Computed values

According to r2SCAN, post-perovskite MgGeO<sub>3</sub> (-0.5% biaxial strain in the (100) plane) has a distance from O to its farthest first-shell neighbor of 2.028 Å and a strain component in the direction normal to (100) of 0.119 %. At the r2SCAN level, shcherbinaite (V<sub>2</sub>O<sub>5</sub>) (-1.5% biaxial strain in the (100) plane) shows a distance from O to its farthest first-shell neighbor of 1.999 Å and a strain component in the direction normal to (100) of 0.910 %. According to r2SCAN, SnSiO4 (Cmmm) (at 15 GPa) has a distance from O to its farthest first-shell neighbor of 2.245 Å and a dilatation ΔV/V of -5.025 %. According to HSE06, MoLuO<sub>4</sub>Br (P-1, triclinic) (-1.6% uniaxial strain along [001]) has a distance from O to its farthest first-shell neighbor of 1.805 Å and an average Poisson strain of 0.371 %. According to HSE06+D3, LiO<sub>2</sub>Cl (Cmcm, orthorhombic) (at 3 GPa) has a distance from O to its farthest first-shell neighbor of 1.540 Å and a dilatation ΔV/V of -10.70 %. According to HSE06, wolframite-type MgWO4 (P2/c) (+2% biaxial strain in the (001) plane) has a distance from O to its farthest first-shell neighbor of 2.150 Å and a strain component in the direction normal to (001) of -1.259 %. According to r2SCAN, fergusonite LaNbO4 (C2/c) (+2% biaxial strain in the (010) plane) has a distance from O to its farthest first-shell neighbor of 1.906 Å and a strain component in the direction normal to (010) of -1.548 %. At the r2SCAN level, Al<sub>8</sub>CdCaO<sub>14</sub> (C2, monoclinic) (-0.75% uniaxial strain along [010]) shows a distance from O to its farthest first-shell neighbor of 1.801 Å. At the r2SCAN level, α-PbO2-type SnO2 (Pbcn) (+2.4% biaxial strain in the (001) plane) shows a distance from O to its farthest first-shell neighbor of 2.146 Å and a strain component in the direction normal to (001) of -1.955 %. At the r2SCAN level, two-layer pseudowollastonite (CaSiO3) (C2/c) (-1% biaxial strain in the (001) plane) shows a distance from O to its farthest first-shell neighbor of 1.662 Å and a strain component in the direction normal to (001) of 0.849 %. At the r²SCAN+rVV10 level, Sn3O4 (P21/c) (+2% uniaxial strain along [001]) shows a distance from O to its farthest first-shell neighbor of 2.114 Å and an average Poisson strain of -0.796 %. At the r2SCAN level, Ta<sub>2</sub>O<sub>5</sub> (Pmmn, orthorhombic) (+1.5% uniaxial strain along [010]) shows a distance from O to its farthest first-shell neighbor of 2.235 Å and an average Poisson strain of -0.501 %. At the r2SCAN level, Zn2SiO4-III (Pnma) (-0.5% biaxial strain in the (010) plane) shows a distance from O to its farthest first-shell neighbor of 1.633 Å and a strain component in the direction normal to (010) of 0.463 %. At the r2SCAN level, CsO (Cmce, orthorhombic) (+0.75% uniaxial strain along [010]) shows a distance from O to its farthest first-shell neighbor of 1.494 Å and an average Poisson strain of -0.200 %. According to r2SCAN, ZrGeO4 (Cmmm) (-2.25% biaxial strain in the (010) plane) has a distance from O to its farthest first-shell neighbor of 2.123 Å and a strain component in the direction normal to (010) of 0.487 %. At the r2SCAN level, ordered Mg<sub>0.8</sub>Zn<sub>0.2</sub>O (Immm, orthorhombic) shows a distance from O to its farthest first-shell neighbor of 2.138 Å. At the r²SCAN+D3(BJ) level, SnMgO<sub>3</sub> (P2<sub>1</sub>/m, monoclinic) (+3% biaxial strain in the (001) plane) shows a distance from O to its farthest first-shell neighbor of 2.245 Å and a strain component in the direction normal to (001) of -2.227 %. At the r2SCAN level, Ta6O (C2/m) (at 20 GPa) shows a distance from O to its farthest first-shell neighbor of 2.201 Å and a dilatation ΔV/V of -7.253 %. According to r2SCAN, Al<sub>2</sub>CaO<sub>4</sub> (P2<sub>1</sub>/m, monoclinic) (-1.2% uniaxial strain along [100]) has a distance from O to its farthest first-shell neighbor of 1.978 Å and an average Poisson strain of 0.206 %. At the r2SCAN level, Zr<sub>2</sub>P<sub>2</sub>O (C2/m, monoclinic) (-2% biaxial strain in the (100) plane) shows a distance from O to its farthest first-shell neighbor of 2.133 Å and a strain component in the direction normal to (100) of 1.321 %. At the r²SCAN+D3(BJ) level, NS<sub>2</sub>O (P-1, triclinic) (at 8 GPa) shows a distance from O to its farthest first-shell neighbor of 1.471 Å and a dilatation ΔV/V of -24.32 %. At the HSE06 level, W<sub>2</sub>SrO<sub>6</sub> (C2/m, monoclinic) (-1% biaxial strain in the (001) plane) shows a distance from O to its farthest first-shell neighbor of 2.093 Å and a strain component in the direction normal to (001) of 0.862 %. At the r2SCAN level, ordered Zr<sub>0.5</sub>Ti<sub>0.5</sub>O<sub>2</sub> (C2, monoclinic) (-1.5% biaxial strain in the (001) plane) shows a distance from O to its farthest first-shell neighbor of 2.190 Å and a strain component in the direction normal to (001) of 1.901 %. According to HSE06, HfTiO4 (I41md) (+3.6% uniaxial strain along [001]) (remark: doubtful: two programs disagree under PBEsol) has a distance from O to its farthest first-shell neighbor of 2.119 Å. At the r2SCAN level, TiGeO<sub>4</sub> (Cmmm, orthorhombic) (at 5 GPa) shows a distance from O to its farthest first-shell neighbor of 1.970 Å and a dilatation ΔV/V of -1.983 %. At the HSE06 level, Pt<sub>3</sub>CoO<sub>6</sub> (Cmmm, orthorhombic) (remark: not the ground state) shows a distance from O to its farthest first-shell neighbor of 2.171 Å. At the r2SCAN level, TaLaO<sub>4</sub> (Cmc2<sub>1</sub>, orthorhombic) (-1.2% biaxial strain in the (010) plane) shows a distance from O to its farthest first-shell neighbor of 2.083 Å and a strain component in the direction normal to (010) of 1.231 %. According to r²SCAN+D3(BJ), AuO2F6 (P-1) (at 4 GPa) has a distance from O to its farthest first-shell neighbor of 1.134 Å and a dilatation ΔV/V of -12.15 %. According to r²SCAN+D3(BJ), ordered TlOCl<sub>0.5</sub>I<sub>0.5</sub> (Pmm2, orthorhombic) has a distance from O to its farthest first-shell neighbor of 2.382 Å. According to r2SCAN, HfZrGe2O8 (Cm) (at 10 GPa) has a distance from O to its farthest first-shell neighbor of 2.154 Å and a dilatation ΔV/V of -4.631 %. According to r2SCAN, W2InGaO8 (Imm2) has a distance from O to its farthest first-shell neighbor of 2.183 Å. According to r²SCAN+D3(BJ), CuSeO3 (P-1) (at 4 GPa) (remark: not the ground state) has a distance from O to its farthest first-shell neighbor of 1.985 Å and a dilatation ΔV/V of -10.97 %.